According to r2SCAN, GaAlN2 [Cm] has a smallest separation between any gallium atom and another atom of 1.931 angstrom.
According to PBEsol, InGa [C2/m, No. 12] has a smallest separation between any gallium atom and another atom of 2.961 angstrom.
At the PBEsol level, GaAlSb2 [Cm, No. 8] shows a smallest separation between any gallium atom and another atom of 2.643 angstrom.